DFT results

[PBEsol] RuMoN2 in R-3m (remark: without LO-TO splitting): ω_max(Γ) = 502 cm-1